Simulation summary

formula; space group; functional; remark; highest-frequency Γ mode without LO–TO splitting [cm^-1]
trigonal Cd4STe3; P3m1, No. 156; r²SCAN; without LO-TO splitting; 267
Sc2GeSe4; R-3m; PET-OMat-S+D3(BJ) (machine-learned potential); without LO-TO splitting; 290
rhombohedral Cu3S3SeV; R3m, No. 160; PET-MAD-S 1.6 (machine-learned potential); without LO-TO splitting; 424
tetragonal As4Cd2SiSn; I-42m, No. 121; r²SCAN; without LO-TO splitting; 390